Relaxed structures from a DFT study of an O vacancy holding one H in amorphous In-Mg-Zn oxide (In:Mg:Zn = 3:1:2)

They can include metastable forms and reference structures, such as a clean host or a free molecule. Learned potentials proposed many of the starting structures, and made any amorphous part.

A periodic cell (In36Mg12O90Zn24), relaxed in r2SCAN:
162
Lattice="12.78 0 0 0 12.78 0 0 0 12.78" pbc="T T T"
Zn 8.462 3.309 0.283
Zn 1.666 4.513 0.314
O 10.46 2.705 0.483
In 10.943 4.941 0.455
O 8.716 7.93 0.646
Zn 4.711 9.098 0.564
O 9.488 12.543 0.693
Mg 7.71 11.422 0.796
O 3.235 3.453 0.88
O 11.502 6.937 0.995
O 0.768 11.406 0.964
O 8.896 5.039 1.125
In 4.381 12.001 1.059
In 7.176 6.476 1.194
Mg 11.542 11.627 1.151
O 2.435 6.303 1.415
Mg 1.658 9.745 1.369
O 0.031 4.609 1.479
O 3.032 0.615 1.579
In 12.526 2.566 1.718
O 5.684 5.04 1.738
O 5.565 7.866 1.724
O 3.554 10.197 1.775
O 6.289 12.605 1.795
Zn 6.486 1.749 1.884
O 12.031 0.631 1.962
O 8.253 2.429 2.181
In 9.92 1.087 2.311
In 0.515 6.534 2.321
In 9.878 7.541 2.387
O 0.448 8.601 2.415
O 7.849 10.407 2.521
Mg 1.218 12.643 2.451
Zn 3.284 2.771 2.673
In 4.174 6.453 2.674
O 1.437 2.044 3.028
Zn 6.824 8.782 2.993
O 11.254 11.073 2.968
In 9.153 4.152 3.106
O 5.195 2.351 3.237
O 7.929 7.135 3.162
O 10.863 2.851 3.329
O 10.536 5.705 3.324
Zn 6.431 11.514 3.514
O 3.45 4.519 3.712
O 1.567 11.075 3.75
O 3.244 8.022 3.849
In 3.512 10.142 3.941
O 10.343 8.741 3.986
In 12.52 9.86 3.985
In 9.499 10.872 3.991
O 9.655 0.383 4.266
In 5.498 4.206 4.264
O 0.786 5.959 4.316
O 5.644 9.376 4.433
O 4.652 11.98 4.373
O 5.53 6.302 4.485
O 7.703 4.328 4.614
Zn 5.127 1.11 4.719
Zn 11.743 5.495 4.816
Mg 7.451 6.339 4.862
In 1.55 2.006 5.04
Zn 1.732 7.628 4.98
O 7.68 11.412 5.031
In 10.871 1.984 5.223
Zn 2.396 5.061 5.227
Mg 4.562 7.739 5.46
O 3.376 1.321 5.687
O 0.422 8.83 5.714
Zn 8.347 0.301 5.792
O 12.657 1.167 5.779
O 10.434 10.499 5.899
O 6.596 1.255 6.024
In 9.983 8.413 6.079
Zn 7.546 3.012 6.188
O 11.372 3.971 6.157
O 2.979 6.65 6.199
O 11.17 6.662 6.242
O 3.359 9.884 6.216
In 6.552 10.127 6.218
O 5.245 3.63 6.285
O 1.765 3.568 6.406
In 3.659 12.088 6.417
O 9.291 1.997 6.536
O 8.406 6.933 6.492
Zn 1.505 9.932 6.944
In 9.736 5.249 7.059
O 5.644 8.362 7.077
Mg 3.57 2.794 7.186
Mg 12.623 7.626 7.301
O 1.756 11.832 7.338
Zn 0.204 0.264 7.401
O 8.245 9.538 7.395
O 5.444 11.463 7.38
O 7.993 4.253 7.629
In 0.061 3.964 7.707
In 9.831 10.898 7.865
O 8.368 12.57 7.875
In 6.326 0.46 8.021
Zn 2.754 6.189 8.047
O 10.984 8.637 8.023
Zn 4.177 9.233 8.034
O 11.212 12.577 8.05
In 5.861 4.419 8.124
O 0.697 6 8.143
O 3.861 0.911 8.287
In 7.33 7.852 8.269
In 9.807 1.298 8.467
O 3.729 4.434 8.486
O 1.037 8.868 8.521
O 10.654 5.515 8.923
O 6.214 2.475 9.039
O 11.258 2.739 9.039
O 6.373 6.13 9.145
O 0.759 0.8 9.238
O 3.47 7.676 9.152
Mg 10.43 7.388 9.397
In 2.453 12.318 9.384
Zn 12.206 9.459 9.454
O 3.75 10.55 9.547
O 1.037 3.76 9.59
O 10.694 10.706 9.824
Mg 12.076 12.181 9.811
Zn 4.569 1.552 9.952
O 8.655 7.433 9.985
O 6.305 8.936 10.041
Zn 10.123 4.009 10.083
O 6.055 0.134 10.203
In 0.052 5.74 10.187
Mg 2.94 4.332 10.31
In 2.27 9.144 10.335
O 0.844 10.905 10.294
O 9.163 1.172 10.501
Mg 7.751 5.716 10.521
In 5.038 7.139 10.538
In 12.733 2.276 10.609
O 11.944 7.691 10.594
In 5.71 10.874 10.565
In 7.316 2.016 10.761
O 8.41 3.942 11.018
O 3.834 2.722 11.172
O 11.562 4.517 11.337
O 4.321 5.373 11.343
O 11.986 0.407 11.482
O 1.677 5.629 11.474
Zn 9.813 10.872 11.495
O 2.765 12.66 11.492
In 7.868 8.536 11.618
O 7.965 10.615 11.727
O 3.854 8.373 11.781
O 6.755 6.708 11.902
Zn 0.946 11.91 11.978
Zn 10.266 1.036 12.129
O 1.357 8.755 12.338
Zn 2.555 7.081 12.428
O 0.832 2.592 12.54
In 12.088 8.494 12.53
In 2.693 1.665 12.57
O 5.495 10.774 12.623
O 6.561 2.568 12.69
In 5.011 4.076 12.736
O 11.051 10.182 12.725

A periodic cell (HIn36Mg12O89Zn24, charge +1), relaxed in r2SCAN:
162
Lattice="12.78 0 0 0 12.78 0 0 0 12.78" pbc="T T T"
Zn 8.765 3.353 0.12
O 10.558 2.542 0.441
Zn 1.667 4.56 0.354
In 11.097 5.151 0.387
Zn 4.758 9.093 0.641
Mg 7.581 11.505 0.69
O 9.424 12.543 0.698
O 8.577 8.084 0.779
O 3.21 3.454 0.885
O 9.097 5.093 0.886
In 4.273 12.017 0.931
O 11.537 7.146 0.97
In 7.171 6.428 1.132
O 0.708 11.364 1.057
Mg 11.46 11.544 1.272
Mg 1.643 9.701 1.44
O 0.032 4.628 1.476
O 2.401 6.328 1.459
O 2.983 0.63 1.611
O 5.65 5.013 1.611
In 12.461 2.536 1.673
O 6.172 12.754 1.677
O 5.677 7.875 1.807
O 3.543 10.219 1.79
O 8.155 2.619 1.888
O 11.966 0.569 2.123
In 9.815 1.204 2.212
Zn 6.507 1.767 2.153
In 0.431 6.564 2.397
In 9.832 7.643 2.419
O 7.686 10.595 2.426
Mg 1.224 12.688 2.464
Zn 3.269 2.858 2.704
In 4.188 6.469 2.681
O 0.606 8.606 2.719
O 11.037 10.374 2.812
O 1.397 2.125 3.009
In 9.125 4.436 3.007
O 8.131 6.357 2.991
Zn 6.921 8.888 3.01
O 10.826 5.904 3.202
O 5.168 2.4 3.349
O 10.709 2.97 3.256
Zn 6.341 11.619 3.461
O 3.503 4.577 3.736
O 3.318 8.06 3.854
In 9.346 10.853 3.903
O 1.562 11.225 3.862
In 3.535 10.183 3.962
O 9.645 0.365 4.132
O 8.887 8.647 4.074
In 12.598 10.032 4.136
In 5.534 4.248 4.367
O 0.832 5.949 4.371
O 5.663 9.395 4.428
O 4.647 12.023 4.408
O 5.599 6.343 4.463
O 7.754 4.257 4.682
Zn 5.099 1.154 4.83
Zn 11.787 5.5 4.839
Mg 7.512 6.372 4.826
Zn 1.756 7.668 4.906
In 1.547 2.028 5.019
O 7.631 11.49 4.998
In 10.868 2.025 5.109
Zn 2.426 5.094 5.262
Mg 4.604 7.767 5.457
Zn 8.371 0.321 5.749
O 3.339 1.327 5.742
O 10.586 10.374 5.659
O 12.635 1.209 5.754
O 0.481 8.849 5.751
In 9.802 8.388 6.031
O 6.618 1.274 6.065
O 11.358 3.999 6.126
Zn 7.615 2.998 6.224
O 3.02 6.696 6.197
O 11.077 6.72 6.157
O 3.388 9.92 6.228
In 6.561 10.158 6.183
O 5.212 3.629 6.33
O 1.764 3.578 6.401
O 9.349 1.947 6.48
In 3.658 12.105 6.484
O 8.327 6.841 6.571
In 9.706 5.222 7.046
Zn 1.56 9.91 7.006
O 5.668 8.405 7.085
Mg 3.536 2.806 7.226
Mg 12.582 7.646 7.233
O 8.305 9.537 7.297
Zn 0.274 0.305 7.369
O 5.47 11.46 7.409
O 1.764 11.817 7.398
In 0.062 3.969 7.678
O 8.046 4.15 7.746
In 9.962 10.851 7.727
O 8.44 12.522 7.828
In 6.394 0.431 8.03
Zn 2.761 6.229 8.031
O 10.958 8.683 7.956
O 11.285 12.537 7.967
In 5.867 4.418 8.138
O 0.674 6.019 8.091
Zn 4.212 9.262 8.053
O 3.839 0.897 8.332
In 7.326 7.876 8.277
In 9.869 1.249 8.409
O 3.719 4.455 8.49
O 1.045 8.849 8.558
O 10.653 5.536 8.886
O 6.205 2.458 9.03
O 11.27 2.728 9
O 6.391 6.132 9.145
O 0.786 0.82 9.236
O 3.481 7.704 9.168
Mg 10.426 7.415 9.338
Zn 12.217 9.464 9.414
In 2.465 12.322 9.458
O 1.029 3.781 9.573
O 3.777 10.561 9.585
O 10.728 10.718 9.744
Mg 12.132 12.173 9.77
Zn 4.596 1.567 9.956
Zn 10.148 4.014 10.019
O 8.675 7.468 9.995
O 6.313 8.928 10.037
In 0.074 5.763 10.144
O 6.093 0.138 10.215
Mg 2.911 4.337 10.291
O 0.878 10.908 10.333
In 2.3 9.154 10.366
O 9.202 1.144 10.457
Mg 7.79 5.721 10.489
In 5.045 7.148 10.538
O 11.933 7.697 10.548
In 12.731 2.29 10.599
In 5.746 10.871 10.571
In 7.37 2.007 10.695
O 8.435 3.912 11.004
O 3.794 2.703 11.182
O 11.575 4.523 11.293
O 4.323 5.363 11.272
O 12.036 0.392 11.447
Zn 9.777 10.91 11.367
O 1.667 5.651 11.486
In 7.872 8.557 11.633
O 7.943 10.649 11.642
O 2.786 12.598 11.616
O 6.793 6.705 11.873
O 3.888 8.351 11.851
Zn 10.296 0.892 12.09
Zn 0.87 11.862 12.05
H 6.397 2.617 12.261
In 12.085 8.616 12.415
O 1.364 8.784 12.376
O 0.797 2.598 12.547
Zn 2.532 7.103 12.47
In 2.637 1.665 12.598
O 11.078 10.32 12.581
O 5.527 10.774 12.644
In 4.933 4.076 12.675

A periodic cell (HIn36Mg12O89Zn24, charge +1), relaxed in HSE06:
162
Lattice="12.78 0 0 0 12.78 0 0 0 12.78" pbc="T T T"
Zn 8.784 3.363 0.119
Zn 1.625 4.524 0.291
O 10.576 2.553 0.454
In 11.1 5.158 0.469
Zn 4.788 9.101 0.626
Mg 7.664 11.492 0.735
O 9.47 12.546 0.713
O 8.606 8.023 0.76
O 3.185 3.458 0.865
O 9.092 5.092 0.909
O 11.583 7.137 1.045
O 0.766 11.384 1.019
In 7.167 6.421 1.117
In 4.39 12.025 1.088
Mg 1.717 9.722 1.328
Mg 11.519 11.557 1.278
O 2.48 6.343 1.427
O 3.027 0.625 1.542
O 0.062 4.624 1.499
O 5.649 5.014 1.564
In 12.487 2.534 1.659
O 6.263 12.754 1.749
O 5.697 7.88 1.809
O 3.591 10.218 1.803
O 8.185 2.61 1.895
O 12.012 0.586 2.097
In 9.854 1.194 2.224
Zn 6.528 1.797 2.186
In 0.569 6.59 2.354
In 9.8 7.543 2.427
Mg 1.283 12.697 2.427
O 7.747 10.572 2.461
O 0.685 8.638 2.6
Zn 3.271 2.904 2.691
In 4.226 6.481 2.686
O 11.134 10.521 2.902
O 1.436 2.11 3.008
In 9.077 4.39 3.01
O 8.069 6.348 2.997
Zn 6.971 8.865 3.03
O 10.727 5.802 3.206
O 10.705 2.943 3.27
O 5.163 2.413 3.357
Zn 6.411 11.596 3.511
O 3.508 4.604 3.729
O 1.655 11.258 3.848
O 3.332 8.047 3.872
O 8.989 8.635 4.049
In 12.747 10.028 4.027
In 3.578 10.155 3.957
In 9.399 10.849 3.952
O 9.633 0.377 4.141
O 0.819 5.984 4.335
In 5.504 4.238 4.411
O 5.696 9.38 4.444
O 4.664 12.014 4.372
O 5.595 6.323 4.483
O 7.714 4.226 4.669
Zn 5.096 1.151 4.833
Zn 11.768 5.516 4.806
Mg 7.504 6.321 4.842
In 1.533 1.996 5.015
Zn 1.783 7.657 4.957
O 7.66 11.458 5.04
In 10.847 2.032 5.121
Zn 2.4 5.082 5.246
Mg 4.614 7.746 5.469
O 12.613 1.212 5.73
O 3.325 1.308 5.726
O 0.463 8.863 5.7
Zn 8.373 0.312 5.77
O 10.468 10.392 5.769
O 6.618 1.276 6.068
O 11.353 4.014 6.144
O 11.068 6.728 6.142
In 9.794 8.398 6.054
Zn 7.634 2.988 6.233
O 3.017 6.67 6.202
O 3.371 9.915 6.214
In 6.553 10.151 6.21
O 1.739 3.564 6.378
O 5.171 3.62 6.35
In 3.633 12.091 6.433
O 9.357 1.942 6.51
O 8.327 6.851 6.562
Zn 1.531 9.917 6.983
In 9.713 5.246 7.061
O 5.65 8.401 7.098
Mg 3.509 2.791 7.231
Mg 12.553 7.656 7.23
Zn 0.203 0.265 7.331
O 1.744 11.824 7.345
O 8.253 9.522 7.354
O 5.435 11.489 7.36
In 0.056 3.987 7.673
O 8.02 4.195 7.71
In 9.886 10.853 7.777
O 8.408 12.541 7.858
In 6.372 0.428 8.025
Zn 2.743 6.234 8.042
O 10.937 8.654 7.979
Zn 4.187 9.267 8.044
O 11.231 12.527 7.983
In 5.851 4.4 8.141
O 0.651 6.022 8.104
O 3.796 0.925 8.329
In 7.306 7.859 8.28
In 9.853 1.249 8.442
O 3.705 4.455 8.497
O 1.025 8.851 8.526
O 10.64 5.538 8.898
O 6.209 2.448 9.026
O 11.243 2.728 9.044
O 6.359 6.123 9.145
O 0.734 0.804 9.177
O 3.459 7.717 9.174
Mg 10.407 7.409 9.365
Zn 12.194 9.448 9.42
In 2.422 12.335 9.39
O 0.997 3.778 9.565
O 3.746 10.572 9.569
O 10.695 10.707 9.761
Mg 12.101 12.154 9.756
Zn 4.579 1.559 9.951
O 8.646 7.456 9.992
Zn 10.152 4.028 10.069
In 0.032 5.767 10.15
O 6.304 8.954 10.053
O 6.061 0.116 10.188
Mg 2.889 4.355 10.282
In 2.274 9.169 10.338
O 0.849 10.895 10.299
O 9.17 1.165 10.476
Mg 7.764 5.72 10.489
In 5.04 7.181 10.523
In 12.748 2.244 10.556
O 11.912 7.706 10.574
In 5.685 10.874 10.59
In 7.345 2.011 10.702
O 8.408 3.921 11.009
O 3.843 2.751 11.186
O 11.528 4.623 11.347
O 4.244 5.445 11.297
O 12.021 0.386 11.421
Zn 9.815 10.86 11.429
O 1.629 5.646 11.466
O 2.688 12.702 11.476
In 7.867 8.541 11.634
O 7.979 10.603 11.714
O 3.906 8.388 11.837
O 6.771 6.71 11.866
Zn 0.871 11.908 12.004
Zn 10.298 0.915 12.093
H 6.413 2.564 12.263
O 1.381 8.756 12.32
Zn 2.598 7.06 12.407
O 0.802 2.584 12.508
In 12.112 8.579 12.452
In 2.663 1.674 12.562
O 11.125 10.284 12.637
In 4.878 4.13 12.657
O 5.521 10.82 12.654

A periodic cell (In36Mg12O90Zn24), relaxed in HSE06:
162
Lattice="12.78 0 0 0 12.78 0 0 0 12.78" pbc="T T T"
Zn 8.47 3.317 0.279
Zn 1.657 4.499 0.291
O 10.484 2.721 0.487
In 10.946 4.957 0.484
Zn 4.701 9.103 0.549
O 8.73 7.9 0.647
O 9.528 12.551 0.726
Mg 7.786 11.426 0.848
O 3.235 3.449 0.859
O 11.523 6.946 1.027
O 0.774 11.405 0.952
O 8.903 5.034 1.134
In 4.421 11.991 1.125
In 7.18 6.481 1.189
Mg 11.553 11.616 1.181
Mg 1.67 9.75 1.347
O 2.452 6.308 1.414
O 3.044 0.597 1.531
O 0.039 4.602 1.479
In 12.539 2.56 1.697
O 5.675 5.066 1.695
O 5.574 7.881 1.716
O 3.561 10.197 1.788
O 6.321 12.592 1.814
Zn 6.502 1.75 1.892
O 12.051 0.637 1.966
O 8.276 2.417 2.169
In 9.946 1.089 2.333
In 0.546 6.534 2.311
In 9.87 7.533 2.403
O 0.502 8.596 2.42
Mg 1.246 12.637 2.428
O 7.883 10.402 2.553
Zn 3.293 2.816 2.665
In 4.197 6.463 2.666
O 1.461 2.052 3.027
Zn 6.834 8.777 2.997
O 11.272 11.074 3.004
In 9.149 4.139 3.099
O 5.206 2.368 3.244
O 7.925 7.126 3.158
O 10.86 2.849 3.344
O 10.512 5.695 3.332
Zn 6.448 11.49 3.546
O 3.472 4.545 3.71
O 1.588 11.082 3.746
O 3.271 8.019 3.855
In 3.518 10.135 3.945
O 10.341 8.736 3.989
In 12.566 9.857 3.956
In 9.518 10.864 4.019
O 9.665 0.389 4.277
In 5.495 4.212 4.295
O 0.782 5.963 4.3
O 5.662 9.401 4.436
O 4.645 11.984 4.361
O 5.547 6.3 4.484
O 7.699 4.318 4.596
Zn 5.123 1.118 4.725
Zn 11.738 5.498 4.81
Mg 7.468 6.331 4.861
In 1.546 1.988 5.033
Zn 1.743 7.625 4.973
O 7.695 11.405 5.057
In 10.864 1.997 5.236
Zn 2.389 5.059 5.218
Mg 4.575 7.73 5.456
O 3.365 1.312 5.683
O 0.422 8.83 5.694
Zn 8.351 0.304 5.803
O 12.648 1.186 5.772
O 10.389 10.48 5.936
O 6.6 1.263 6.031
In 10.004 8.405 6.081
Zn 7.562 3.012 6.188
O 11.371 3.978 6.18
O 2.979 6.645 6.195
O 11.174 6.657 6.243
O 3.357 9.892 6.208
In 6.551 10.132 6.234
O 5.232 3.634 6.295
O 1.755 3.559 6.387
In 3.652 12.086 6.406
O 8.419 6.956 6.486
O 9.305 1.995 6.56
Zn 1.499 9.926 6.932
In 9.735 5.268 7.073
O 5.645 8.366 7.074
Mg 3.562 2.788 7.184
Mg 12.619 7.621 7.307
O 1.746 11.83 7.308
Zn 0.165 0.226 7.367
O 8.207 9.553 7.443
O 5.436 11.487 7.354
O 7.974 4.289 7.593
In 0.068 3.973 7.701
In 9.787 10.897 7.885
O 8.362 12.586 7.894
In 6.328 0.459 8.019
Zn 2.755 6.191 8.044
O 10.981 8.613 8.03
Zn 4.16 9.216 8.022
O 11.181 12.561 8.049
In 5.857 4.414 8.13
O 0.687 5.995 8.159
O 3.83 0.912 8.285
In 7.322 7.857 8.276
In 9.81 1.294 8.489
O 3.727 4.43 8.479
O 1.038 8.863 8.511
O 10.624 5.517 8.928
O 6.216 2.47 9.037
O 11.245 2.733 9.073
O 6.368 6.136 9.137
O 0.724 0.779 9.197
O 3.467 7.676 9.156
In 2.417 12.318 9.349
Mg 10.42 7.381 9.411
Zn 12.196 9.446 9.448
O 3.717 10.552 9.529
O 1.019 3.752 9.581
O 10.67 10.696 9.821
Mg 12.056 12.165 9.798
Zn 4.56 1.531 9.945
O 8.641 7.451 9.991
Zn 10.132 4.019 10.116
O 6.29 8.955 10.06
O 6.042 0.116 10.18
In 0.051 5.738 10.195
Mg 2.954 4.324 10.303
In 2.26 9.145 10.322
O 0.82 10.888 10.279
O 9.145 1.198 10.517
Mg 7.74 5.732 10.523
In 5.036 7.143 10.537
In 12.755 2.237 10.575
O 11.94 7.687 10.6
In 5.647 10.876 10.555
In 7.306 2.037 10.758
O 8.392 3.957 11.017
O 3.842 2.716 11.166
O 4.353 5.356 11.309
O 11.537 4.601 11.361
O 2.693 12.711 11.418
O 11.977 0.404 11.457
O 1.689 5.617 11.455
Zn 9.83 10.837 11.515
In 7.858 8.537 11.631
O 3.84 8.361 11.772
O 7.99 10.587 11.81
O 6.75 6.726 11.901
Zn 0.921 11.922 11.959
Zn 10.275 1.046 12.139
O 1.348 8.746 12.321
Zn 2.542 7.076 12.422
O 0.833 2.579 12.513
In 12.088 8.479 12.53
In 2.699 1.663 12.553
O 5.425 10.793 12.591
O 6.558 2.575 12.682
In 5.006 4.078 12.722
O 11.078 10.171 12.748

A periodic cell (In36Mg12O90Zn24), relaxed in r2SCAN:
162
Lattice="12.78 0 0 0 12.78 0 0 0 12.78" pbc="T T T"
Zn 8.502 3.307 0.236
Zn 1.669 4.53 0.362
In 11.009 4.973 0.371
O 10.486 2.609 0.474
Zn 4.742 9.063 0.641
Mg 7.6 11.503 0.705
O 9.433 12.554 0.716
O 8.542 8.069 0.815
O 3.218 3.431 0.877
O 9.014 5.05 0.915
O 11.466 7.029 0.938
In 4.287 11.987 0.943
O 0.699 11.345 1.051
In 7.144 6.404 1.167
Mg 11.45 11.542 1.254
Mg 1.621 9.676 1.448
O 0.007 4.587 1.454
O 2.362 6.296 1.478
O 2.983 0.595 1.602
In 12.463 2.513 1.708
O 5.601 5.031 1.674
O 6.174 12.706 1.692
O 5.663 7.872 1.823
O 3.528 10.191 1.791
Zn 6.457 1.821 1.86
O 11.962 0.551 2.115
O 8.202 2.579 2.164
In 9.817 1.189 2.271
In 0.362 6.504 2.389
In 9.812 7.569 2.421
O 7.714 10.579 2.434
Mg 1.227 12.661 2.458
Zn 3.289 2.819 2.691
In 4.167 6.435 2.688
O 0.538 8.559 2.681
O 11.059 10.421 2.828
O 1.411 2.083 3.014
O 8.123 6.33 3.027
Zn 6.924 8.887 3.003
In 9.124 4.386 3.059
O 10.828 5.86 3.23
O 5.196 2.37 3.274
O 10.785 2.951 3.304
Zn 6.377 11.656 3.446
O 3.493 4.528 3.752
O 1.57 11.177 3.839
O 3.301 8.038 3.856
In 9.361 10.83 3.92
In 3.555 10.156 3.964
O 8.926 8.631 4.072
In 12.6 10 4.128
O 9.696 0.325 4.191
In 5.551 4.206 4.322
O 0.826 5.916 4.368
O 5.666 9.343 4.44
O 4.663 11.99 4.416
O 5.579 6.305 4.482
O 7.763 4.269 4.739
Zn 5.128 1.137 4.763
Zn 11.791 5.463 4.868
Mg 7.489 6.342 4.858
Zn 1.742 7.631 4.902
In 1.568 2.016 5.022
O 7.633 11.47 4.999
In 10.883 1.999 5.151
Zn 2.432 5.071 5.267
Mg 4.599 7.736 5.461
O 3.373 1.318 5.716
O 10.588 10.347 5.683
Zn 8.378 0.305 5.754
O 12.663 1.2 5.779
O 0.479 8.825 5.75
In 9.801 8.365 6.042
O 6.614 1.242 6.06
Zn 7.594 2.975 6.234
O 11.362 3.978 6.157
O 3.006 6.679 6.204
O 11.078 6.699 6.172
O 3.391 9.909 6.23
In 6.554 10.139 6.18
O 5.237 3.618 6.319
O 1.775 3.557 6.414
O 9.344 1.938 6.502
In 3.674 12.102 6.486
O 8.325 6.831 6.591
Zn 1.563 9.896 7.001
In 9.7 5.202 7.061
O 5.662 8.384 7.095
Mg 3.566 2.789 7.212
Mg 12.581 7.63 7.25
O 8.297 9.522 7.306
Zn 0.274 0.29 7.393
O 5.475 11.437 7.419
O 1.768 11.804 7.393
In 0.071 3.938 7.696
In 9.961 10.831 7.738
O 8.043 4.131 7.755
O 8.443 12.497 7.826
In 6.404 0.412 8.035
Zn 2.759 6.199 8.04
O 10.954 8.664 7.973
O 11.28 12.522 7.978
In 5.879 4.399 8.146
O 0.676 5.997 8.101
Zn 4.203 9.236 8.058
O 3.83 0.87 8.316
In 7.32 7.867 8.297
In 9.857 1.232 8.431
O 3.73 4.437 8.488
O 1.04 8.837 8.556
O 10.657 5.523 8.896
O 6.199 2.435 9.039
O 11.276 2.707 8.996
O 6.388 6.121 9.155
O 3.474 7.677 9.178
O 0.776 0.796 9.26
Mg 10.422 7.396 9.355
Zn 12.214 9.448 9.437
In 2.457 12.299 9.458
O 1.046 3.752 9.579
O 3.76 10.531 9.587
O 10.719 10.704 9.758
Mg 12.113 12.165 9.79
Zn 4.595 1.525 9.953
Zn 10.128 3.987 10.014
O 8.672 7.46 10.02
O 6.302 8.907 10.052
O 6.085 0.107 10.204
In 0.076 5.734 10.157
Mg 2.934 4.306 10.302
O 0.86 10.886 10.337
In 2.285 9.124 10.375
O 9.188 1.113 10.465
Mg 7.781 5.707 10.512
In 12.72 2.285 10.618
In 5.032 7.112 10.557
O 11.939 7.674 10.554
In 5.735 10.852 10.567
In 7.359 2.012 10.729
O 8.438 3.915 10.966
O 3.786 2.664 11.163
O 11.598 4.45 11.272
O 4.352 5.313 11.286
Zn 9.778 10.902 11.386
O 12.001 0.384 11.468
O 1.679 5.622 11.486
O 2.772 12.571 11.607
In 7.857 8.542 11.662
O 7.943 10.634 11.663
O 6.779 6.695 11.897
O 3.861 8.317 11.858
Zn 10.271 0.958 12.116
Zn 0.87 11.851 12.05
O 1.334 8.753 12.385
Zn 2.504 7.078 12.496
In 12.052 8.546 12.453
In 2.649 1.644 12.592
O 0.792 2.554 12.567
O 6.578 2.576 12.637
O 11.057 10.264 12.604
O 5.506 10.732 12.632
In 4.988 4.023 12.696

A periodic cell (HIn36Mg12O89Zn24, net moment 1 μB), relaxed in r2SCAN:
162
Lattice="12.78 0 0 0 12.78 0 0 0 12.78" pbc="T T T"
In 4.916 4.107 0.068
Zn 8.627 3.264 0.156
Zn 1.6 4.525 0.285
H 5.964 2.602 0.374
O 10.551 2.678 0.453
In 10.966 4.992 0.472
O 8.736 7.911 0.636
Zn 4.724 9.117 0.566
O 9.502 12.518 0.641
Mg 7.666 11.428 0.762
O 3.125 3.479 0.916
O 11.536 6.972 1.018
O 0.79 11.401 0.98
In 4.361 12.018 1.032
O 8.896 5.019 1.065
In 7.173 6.484 1.195
Mg 11.567 11.609 1.159
Mg 1.67 9.727 1.35
O 2.459 6.338 1.423
O 0.026 4.617 1.503
O 3.029 0.637 1.592
In 12.516 2.557 1.688
O 5.574 7.891 1.725
O 5.662 5.093 1.799
O 3.554 10.212 1.77
O 6.269 12.647 1.791
Zn 6.389 1.794 1.933
O 8.201 2.438 1.95
O 12.025 0.622 1.963
In 9.894 1.076 2.246
In 0.552 6.558 2.325
In 9.879 7.55 2.388
O 0.496 8.621 2.467
O 7.832 10.427 2.496
Mg 1.222 12.651 2.466
Zn 3.238 2.798 2.703
In 4.179 6.492 2.701
O 1.405 2.042 3.048
In 9.094 4.145 3.038
Zn 6.827 8.798 2.995
O 11.262 11.065 2.973
O 7.922 7.135 3.153
O 5.144 2.374 3.302
O 10.784 2.842 3.269
O 10.498 5.686 3.289
Zn 6.427 11.532 3.505
O 3.421 4.542 3.734
O 1.581 11.122 3.805
O 3.243 8.039 3.866
In 3.513 10.152 3.936
O 10.316 8.746 3.985
In 12.544 9.891 4.009
In 9.494 10.866 3.973
O 9.613 0.391 4.199
In 5.451 4.229 4.318
O 0.77 5.969 4.32
O 5.644 9.375 4.438
O 4.652 11.984 4.372
O 5.523 6.317 4.524
O 7.677 4.301 4.571
Zn 5.108 1.113 4.757
Zn 11.717 5.495 4.774
Mg 7.449 6.33 4.851
Zn 1.725 7.635 4.984
O 7.679 11.396 5.019
In 1.55 1.991 5.058
In 10.875 1.981 5.157
Zn 2.36 5.064 5.248
Mg 4.548 7.758 5.485
O 3.362 1.3 5.73
O 0.422 8.839 5.726
Zn 8.351 0.283 5.771
O 12.64 1.152 5.765
O 10.428 10.503 5.891
O 6.609 1.248 6.011
O 11.375 3.965 6.111
In 9.976 8.413 6.074
Zn 7.555 2.997 6.164
O 2.964 6.651 6.21
O 11.167 6.661 6.215
O 3.37 9.852 6.222
In 6.564 10.113 6.219
O 5.232 3.605 6.318
O 1.762 3.557 6.423
In 3.663 12.057 6.411
O 9.309 1.986 6.482
O 8.403 6.919 6.481
In 9.744 5.239 7.027
Zn 1.522 9.914 6.963
O 5.65 8.353 7.092
Mg 3.557 2.778 7.232
Mg 12.621 7.615 7.287
Zn 0.234 0.233 7.375
O 8.252 9.517 7.401
O 5.45 11.457 7.363
O 1.783 11.812 7.354
O 8.006 4.238 7.594
In 0.048 3.96 7.699
O 8.396 12.565 7.842
In 9.838 10.887 7.866
In 6.341 0.446 8.007
O 10.983 8.625 8.013
Zn 4.186 9.217 8.049
O 11.254 12.541 8.03
O 0.694 5.992 8.13
Zn 2.763 6.171 8.054
In 5.89 4.365 8.153
O 3.886 0.933 8.341
In 7.333 7.818 8.266
In 9.875 1.294 8.382
O 3.752 4.427 8.525
O 1.039 8.848 8.529
O 10.653 5.497 8.894
O 11.312 2.756 8.991
O 6.306 2.428 9.056
O 0.788 0.788 9.215
O 6.38 6.091 9.165
O 3.475 7.655 9.167
Mg 10.43 7.368 9.38
Zn 12.206 9.446 9.443
In 2.496 12.33 9.402
O 3.763 10.536 9.548
O 1.053 3.769 9.594
O 10.707 10.694 9.826
Mg 12.104 12.16 9.8
Zn 4.657 1.578 9.994
O 8.661 7.401 9.982
O 6.317 8.9 10.041
Zn 10.153 3.994 10.066
O 6.078 0.064 10.17
In 0.055 5.74 10.172
Mg 2.944 4.332 10.336
In 2.275 9.139 10.338
O 0.876 10.899 10.298
O 9.341 1.143 10.41
Mg 7.76 5.692 10.542
In 5.048 7.122 10.548
In 12.77 2.25 10.572
O 11.938 7.685 10.578
In 5.72 10.831 10.566
In 7.44 1.842 10.774
O 8.433 3.913 11.041
O 3.843 2.727 11.198
O 11.537 4.572 11.341
O 4.279 5.403 11.434
O 12.063 0.378 11.48
O 1.662 5.648 11.473
Zn 9.827 10.879 11.504
O 2.799 12.651 11.526
In 7.891 8.518 11.609
O 7.976 10.594 11.708
O 3.876 8.392 11.778
O 6.761 6.695 11.907
Zn 0.961 11.903 11.986
Zn 10.336 0.997 12.098
O 1.368 8.738 12.338
Zn 2.603 7.066 12.422
O 0.816 2.597 12.513
In 12.098 8.492 12.5
In 2.68 1.675 12.581
O 5.53 10.793 12.639
O 11.07 10.178 12.725
